Simulation summary

crystal & space group & theory & net magnetic moment [μB per atom] \\
\hline
NaAs4O6Br & P6/mmm & r²SCAN+rVV10 & 0.00 \\
NbSCl & P-3m1 & vdW-DF-cx & 0.00 \\
KCuP3 & Cmmm & r2SCAN & 0.00 \\
Ca7Al5Si5H3 & P-6m2 & r2SCAN & 0.04 \\